We ran PBEsol ΔSCF on r2SCAN+rVV10 geometries on a C atom (in C5HF6O2; bonded to 3 F and C; one of 2 alike) of reacted hexafluoroacetylacetone (enol) (split into C5HF6O2 (on Ta) and H (on Ta)) on bare θ-TaN(0001), ending in Ta (coverage 1.12 per nm²) (remark: not checked against measurements; the surface is metastable, as it has a lower form; other products may be lower) and found that its core-level C 1s binding-energy shift (relative to C bonded to 3 F and C in gaseous Hhfac, a mean over 2 such atoms, after adding the adsorbate-free surface's work function) is -2.27 eV.

When a C atom (bonded to H and 2 C, and to Al of the surface) of intact adsorbed MgCp2 on amorphous Al2O3 with 7.2 F per nm² (coverage 0.90 per nm²) is calculated with PBEsol ΔSCF on r2SCAN+rVV10 geometries (remark: not checked against measurements; one small patch, and a learned potential made the glass; the surface is metastable, as it has a lower form; partly dissociated, with a bond stretched by over 18%; a bond of the surface opens), the C 1s CLS (zero at C attached to H, 2 C and Mg in gas-phase Mg(Cp)2) is 0.82 eV.

When a C atom (in C4F6; bonded to 2 F and C) of reacted hexafluorobutadiene (inserted into a surface Ge-Si bond) on dimerized (100) face of Si₀.₅Ge₀.₅, each dimer carrying OH on its silicon atom and H on its germanium atom, with the OH groups zigzagging from side to side along the row (at a coverage of 0.82/nm²) is calculated with PBEsol ΔSCF on r2SCAN+rVV10 geometries (remark: not checked against measurements; one random arrangement of the alloy; other products may be lower; less sure, as electrons probably drifted into a level that the hole pulls down), the C 1s core-level shift (CLS) from the line of C with bonds to 2 F and to C in gas-phase C₄F₆ is -2.16 eV.

We ran HSE06 ΔSCF on r2SCAN+rVV10 geometries on a C atom (bonded to 3 H and C; 0.6 Å above the adsorbate-free surface's top heavy atom; one of 2 alike) of intact adsorbed AlEt3 on amorphous HfO₂ with a surface fluorine density of 6.7 nm⁻² (at a coverage of 0.84/nm²) (remark: not checked against measurements; one small patch, and a learned potential made the glass; the surface is metastable, as it has a lower form) and found that its C 1s binding energy shift relative to C bonded to 3 H and C in gas-phase AlEt3 is -0.47 eV.

When a C atom (bonded to 2 H, O and C; one of 3 alike) of intact adsorbed (3-aminopropyl)triethoxysilane on Mo(110) (clean surface) (at a coverage of 0.65/nm²) is calculated with RPBE ΔSCF on r2SCAN+rVV10 geometries (remark: not checked against measurements), the core-level C 1s binding-energy shift (relative to C bonded to 2 H, O and C in gaseous APTES, after adding the adsorbate-free surface's work function) is -0.79 eV.

We ran r2SCAN ΔSCF on r2SCAN+rVV10 geometries on a C atom (in C4H9S; bonded to 2 H and 2 C; 2.7 Å above the adsorbate-free surface's top heavy atom) of reacted BuSH (split into C4H9S (on Zr) and H (on O)) on bare m-ZrO₂(-111) surface (at a coverage of 0.75/nm²) (remark: not checked against measurements; other products may be lower) and found that its core-level C 1s binding-energy shift (relative to C bonded to 2 H and 2 C in gaseous BuSH, 1.52 and 1.53 Å from its heavy neighbours) is -0.99 eV, its initial-state part of the C 1s shift (relative to C bonded to 2 H and 2 C in gaseous BuSH, 1.52 and 1.53 Å from its heavy neighbours) is 0.11 eV and its final-state (screening) part of the C 1s shift (relative to C bonded to 2 H and 2 C in gaseous BuSH, 1.52 and 1.53 Å from its heavy neighbours) is -1.10 eV.

We ran PBEsol ΔSCF on r2SCAN+rVV10 geometries on a C atom (in C2H6N; bonded to 3 H and N; one of 2 alike) of the adsorbed product of the step ZrCp(NMe2)3 → Zr(C5H5)(NMe2)2* + NMe2* on bare Ge(100) p(2×2) surface with tilted dimers (at a coverage of 0.78/nm²) (remark: not checked against measurements; the product may have lower forms) and found that its XPS chemical shift of C 1s relative to carbon bonded to 3 H and N in gaseous cyclopentadienyl tris(dimethylamino)zirconium is -0.95 eV.

We ran RPBE ΔSCF on r2SCAN+rVV10 geometries on a C atom (bonded to 3 H and C; C-C 1.52 Å; one of 2 alike) of intact adsorbed tBuNH2 on O-covered Ir(111) (0.25 ML, fcc sites, 2×2) (at a coverage of 0.98/nm²) (remark: not checked against measurements) and found that its core-level C 1s binding-energy shift (relative to C bonded to 3 H and C in gaseous tBuNH2, after adding the adsorbate-free surface's work function) is -0.42 eV.

When a C atom (in a molecule with no bond to the surface; bonded to 3 H and C; one of 3 alike) of intact adsorbed Sb(OEt)3 on α-cristobalite SiO2(101) with 4.9 single silanols per nm² (coverage 0.61 per nm²) is calculated with r2SCAN ΔSCF on r2SCAN+rVV10 geometries (remark: not checked against measurements; less sure, as electrons probably drifted into a level that the hole pulls down), the core-level C 1s binding-energy shift (relative to C bonded to 3 H and C in gaseous Sb(OEt)3) is 0.02 eV and the final-state (screening) part of the C 1s shift (relative to C bonded to 3 H and C in gaseous Sb(OEt)3) is -0.54 eV.

We ran r2SCAN ΔSCF on r2SCAN+rVV10 geometries on a C atom (in CH3; bonded to 3 H, and to Si of the surface) of reacted Hf(MeCp)2Me(OMe) (split into C13H17ClHfO (with Cl from the slab, with no bond to the surface) and CH3 (on Si)) on Cl/Si(100)-(2×1) (1 ML, one Cl per dimer atom) (at a coverage of 0.42/nm²) (remark: not checked against measurements; other products may be lower) and found that its core-level C 1s binding-energy shift (relative to C bonded to 3 H and Hf in gaseous Hf(MeCp)2Me(OMe)) is 0.79 eV, its initial-state part of the C 1s shift (relative to C bonded to 3 H and Hf in gaseous Hf(MeCp)2Me(OMe)) is 2.19 eV and its final-state (screening) part of the C 1s shift (relative to C bonded to 3 H and Hf in gaseous Hf(MeCp)2Me(OMe)) is -1.40 eV.

We ran RPBE ΔSCF on r2SCAN+rVV10 geometries on a C atom (bonded to 3 H and C) of intact adsorbed BuPO3H2 on Ru(0001) (clean surface) (at a coverage of 0.63/nm²) (remark: not checked against measurements) and found that its core-level C 1s binding-energy shift (relative to C bonded to 3 H and C in gaseous BuPO3H2, after adding the adsorbate-free surface's work function) is -1.42 eV.

We ran PBEsol ΔSCF on r2SCAN+rVV10 geometries on a C atom (in C2H5; bonded to 3 H and C) of the adsorbed product of the step ZnEt2 → ZnEt* + Et* on clean TiN(100) surface (at a coverage of 0.86/nm²) (remark: not checked against measurements; the product may have lower forms) and found that its C 1s core-level shift vs. C bonded to 3 H and C in gaseous DEZ (adsorbate-free surface work function added) is -2.65 eV.

When a C atom (bonded to 3 H and C; one of 2 alike) of intact adsorbed Et2S on bare Cu(111) (coverage 1.14 per nm²) is calculated with r2SCAN ΔSCF on r2SCAN+rVV10 geometries (remark: not checked against measurements; the hole is probably overscreened in this small cell), the core-level C 1s binding-energy shift (relative to C bonded to 3 H and C in gaseous Et2S, after adding the adsorbate-free surface's work function) is -0.37 eV and the final-state (screening) part of the C 1s shift (relative to C bonded to 3 H and C in gaseous Et2S, after adding the adsorbate-free surface's work function) is -1.85 eV.

When a C atom (in CH3; bonded to 3 H, and to 3 W of the surface; one of 2 alike) of the adsorbed product of the step AlMe2* → AlMe* + Me* (earlier: AlMe3 monomer dissociates at its bond to Me) on W(110) (clean surface) (at a coverage of 0.88/nm²) is calculated with r2SCAN ΔSCF on r2SCAN+rVV10 geometries (remark: not checked against measurements; the product may have lower forms), the C 1s CLS (reference: C bonded to 3 H and Al in TMAl gas, WF of the adsorbate-free surface added) is -0.09 eV, the initial-state part of the C 1s shift (relative to C bonded to 3 H and Al in gaseous AlMe3, after adding the adsorbate-free surface's work function) is 3.15 eV and the final-state (screening) part of the C 1s shift (relative to C bonded to 3 H and Al in gaseous AlMe3, after adding the adsorbate-free surface's work function) is -3.24 eV.

When a C atom (bonded to 3 H and Al; one of 2 alike) of intact adsorbed AlMe2(OiPr) on bare Al(111) (coverage 0.91 per nm²) is calculated with PBEsol ΔSCF on r2SCAN+rVV10 geometries (remark: not checked against measurements), the C 1s CLS (reference: C bonded to 3 H and Al in gas-phase Al(CH3)2(OiPr), work function φ of the adsorbate-free surface added) is -1.99 eV.

We ran RPBE ΔSCF on r2SCAN+rVV10 geometries on a C atom (in C4H10NSi; bonded to 2 H, N and C; one of 2 alike) of reacted SiH3(NEt2) (split into C4H10NSi (on Rh) and 3 × H (on Rh)) on Rh(111) (clean surface) (at a coverage of 1.01/nm²) (remark: not checked against measurements; other products may be lower; the hole is probably overscreened in this small cell) and found that its core-level C 1s binding-energy shift (relative to C bonded to 2 H, N and C in gaseous SiH3(NEt2), after adding the adsorbate-free surface's work function) is -0.68 eV.

When a C atom (in a molecule with no bond to the surface; bonded to 3 H and O) of intact adsorbed Hf(MeCp)2Me(OMe) on β-Si3N4(0001) with 6.0 NH2 and 6.0 NH per nm² (coverage 0.67 per nm²) is calculated with PBEsol ΔSCF on r2SCAN+rVV10 geometries (remark: not checked against measurements), the core-level C 1s binding-energy shift (relative to C bonded to 3 H and O in gaseous Hf(MeCp)2Me(OMe)) is -1.38 eV.

When a C atom (in C2H6GaO; bonded to 3 H and C) of the adsorbed product of the step O-GaEt2* + H2O → O-GaEt(OH)* + C2H6 (earlier: GaEt3 binds at O-H and loses Et as C2H6) on hydroxylated (111) surface of bixbyite-type In₂O₃ with a bridging OH coverage of 3.4 nm⁻² (at a coverage of 0.56/nm²) is calculated with r2SCAN ΔSCF on r2SCAN+rVV10 geometries (remark: not checked against measurements; the product may have lower forms), the ΔEB(C 1s) relative to C bound to 3 H and C in the free Ga(C2H5)3 molecule is -1.32 eV, the initial-state part of the C 1s shift (relative to C bonded to 3 H and C in gaseous GaEt3) is -0.41 eV and the core-hole screening (final-state) term of the C 1s binding energy shift w.r.t. C with 3 H and one C neighbors in gas-phase TEGa is -0.91 eV.

When a C atom (bonded to 2 H and 2 C; one of 2 alike) of intact adsorbed BuPO3H2 on anatase TiO₂(001) hydroxylated to 4.7 terminal OH groups/nm² (at a coverage of 0.78/nm²) is calculated with HSE06 ΔSCF on r2SCAN+rVV10 geometries (remark: not checked against measurements; the real surface's full reconstruction is left out), the core-level C 1s binding-energy shift (relative to C bonded to 2 H and 2 C in gaseous BuPO3H2, a mean over 2 such atoms) is -0.23 eV.

When a C atom (bonded to H and 2 C, and to Si and Co of the surface) of intact adsorbed NiCp2 on pristine CoSi₂(111) terminated by a complete Si–Co–Si triple layer (at a coverage of 0.91/nm²) is calculated with r2SCAN ΔSCF on r2SCAN+rVV10 geometries (remark: not checked against measurements; partly dissociated, with a bond stretched by over 18%), the shift in C 1s core ionisation energy (binding energy plus adsorbate-free surface work function) relative to carbon attached to 4 H in CH₄ gas is -1.14 eV, the C 1s binding-energy shift excluding final-state relaxation, with the pre-adsorption surface work function added (reference: C bonded to 4 H in gas-phase CH₄) is 2.97 eV and the final-state (FS) term of the C 1s CLS (ref. C bound to 4 H in CH₄ gas, adsorbate-free surface WF added) is -4.11 eV.

We ran HSE06 ΔSCF on r2SCAN+rVV10 geometries on a C atom (in C8H24N4Ta; bonded to 3 H and N; C-N 1.46 Å; one of 2 alike) of reacted Ta(NMe2)5 (split into C8H24N4Ta (on Al and N) and C2H6N (on Al)) on bare AlN(10-10) (coverage 0.59 per nm²) (remark: not checked against measurements; other products may be lower) and found that its C 1s binding energy shift with respect to C bonded to 3 H and N in gaseous pentakis(dimethylamido)tantalum is 1.48 eV.

When a C atom (bonded to 4 Si at 1.86 to 1.90 Å; 3.2 Å from the defect's centre; 0.7 Å into the 4H-SiC from the interface at the C face (000-1) of 4H-SiC) at Si on C's site (charge 0; 0.4 Å into the 4H-SiC from the interface at the C face (000-1) of 4H-SiC) in a stack of SiO2 on the polar faces of 4H-SiC is calculated with HSE06 ΔSCF (remark: atoms' shifts narrowly missed their lab check; one small model of the interface), the ΔEB(C 1s) relative to the same atom in the defect-free system is -0.02 eV.

When a C atom (bonded to N and 2 C, and to La of the surface) of intact adsorbed aniline on unfunctionalized (0001) face of hexagonal La₂O₃ (at a coverage of 0.83/nm²) is calculated with HSE06 ΔSCF on r2SCAN+rVV10 geometries (remark: not checked against measurements; a little less sure, as it converged slowly), the C 1s core-electron binding energy shift (ΔCEBE) relative to C bonded to N and 2 C in an isolated aniline molecule is -0.32 eV.

When a C atom (bonded to H and 2 C; one of 2 alike) of intact adsorbed RuCp2 on pristine (010) facet of Pnma NiSi (smallest lattice constant b) (at a coverage of 0.89/nm²) is calculated with r2SCAN ΔSCF on r2SCAN+rVV10 geometries (remark: not checked against measurements; the thin slab distorts; the surface is metastable, as it has a lower form; partly dissociated, with a bond stretched by over 18%), the work-function-corrected C 1s BE shift (adsorbate-free surface Φ added) relative to C bonded to H, 2 C and Ru in gas-phase Ru(C5H5)2 is -1.16 eV, the initial-state part of the C 1s shift (relative to C bonded to H, 2 C and Ru in gaseous RuCp2, after adding the adsorbate-free surface's work function) is 0.84 eV and the final-state (screening) part of the C 1s shift (relative to C bonded to H, 2 C and Ru in gaseous RuCp2, after adding the adsorbate-free surface's work function) is -2.00 eV.